First-principles data

Cu2Te (copper(I) telluride) (C2/m, no. 12)
functional: r²SCAN+D3(BJ)
volume: 18.4 Å³/atom

Ta3Au2 (I4/mmm, no. 139)
functional: DFT-LDA
density of states within about 0.4 eV of the Fermi level: 0.608 states/eV per atom